First-principles data

Crystal & System & Method & Remark & Shortest bond length W-W [Å] & Longest bond length W-W [Å] & Bond length W-O (to the adsorbate) [Å] \\
\hline
pristine tungsten (110) substrate & surface W atom (bonded to 10 W, and to O of the adsorbate; 0.1 Å above the adsorbate-free surface's top heavy atom) beside reacted W(CO)6 (split into C5O5W (on W) and CO (on W)), adsorbed at a surface density of 0.88 × 10¹⁴ per cm² & r²SCAN+rVV10 & other products may be lower & 2.71 & 3.19 & 2.26 \\